Calculated properties

tetragonal Mg₁₂PtIn₃ in P4/mmm, Hg_{In} (site 2 of 2), 1 in 6 / revTPSS (remark: doubtful: it includes the strain energy of another functional's geometry) / substitution energy E_sub -0.30 eV
Co3Ni in P-6m2 / rMS-RPBEl / near-Fermi-level density of states (DOS, window half-width ≈ 0.4 eV) 0.834 states/eV per atom / spin polarization near the Fermi level -64.84 % / largest local spin magnetic moment μ_spin 1.767 Bohr magnetons